First-principles data

NbRhAu (I4mm, #107), (110) facet, 11.9 Å thick film / r²SCAN / density of states within about 0.2 eV of the Fermi energy: 0.594 states/eV per atom
Cs3RbBr4 (I4/mmm, #139), neutral interstitial oxygen atom, supercell size: 32 atoms / DD-RSH-CAM (remark: doubtful: the step to a band edge, which was taken from another method's bands, may not hold here) / calculated widest gap in the density of states around EF: 7.437 eV / calculated energy gap between occupied and unoccupied states: 7.437 eV
MoAl4 (Cm), Bi substituting for Mo (11-fold site), 1 in 6 / r²SCAN+SOC / density of states within about 0.4 eV of the Fermi energy: 0.296 states/eV per atom
Cu3AsS4 (I-42m) / PBEsol+D3 / density of states within about 0.4 eV of the Fermi energy: 0.232 states/eV per atom
Ga2AlAs2Sb (Imm2, #44) / HSE / GH: 41.27 GPa / VRH Young's modulus: 102.4 GPa / Poisson's ratio (Voigt–Reuss–Hill average): 0.240 / vL (polycrystal): 4.977 km/s / polycrystalline transverse sound velocity: 2.911 km/s / elastic Debye temperature θD: 329.2 K
NiZnAl4 (I41/amd), (110) surface, 6.1 Å film / HSE / calculated Eg: 0.00 eV
Rh2Zn4GeSi (P-6m2, #187), (11-20) facet, 8.1 Å thick film / r²SCAN+SOC / calculated Eg: 0.00 eV
Hf2ZrCN2 (Immm, #71) / PET-OMat-S (machine-learned potential) (remark: without LO-TO splitting) / highest optical phonon frequency at Γ: 591 cm⁻¹
Ti6RuCu5 (Cmm2), (010) surface, 6.5 Å film / r²SCAN+rVV10 / density of states within about 0.2 eV of the Fermi energy: 0.726 states/eV per atom
Hf4ZrS10 (P-3m1), Lu substituting for Hf (site 1 of 2), 1 in 12 / r²SCAN+D3(BJ)-ATM / calculated widest gap in the density of states around EF: 0.673 eV / calculated energy gap between occupied and unoccupied states: 0.000 eV
SrNbNO2 (P4mm, #99), silicon-on-nitrogen substitution, sublattice concentration 1/8 / r²SCAN / a-axis length: 3.953 Å / length of lattice vector c: 4.632 Å / average nearest-neighbor distance at the doped site: 2.327 Å / relative change in mean atomic volume: 3.103 %
V4CrMn (P4/mmm, #123), (110) facet, 6.1 Å thick film / r²SCAN+rVV10 / E_surf: 3.49 J/m^2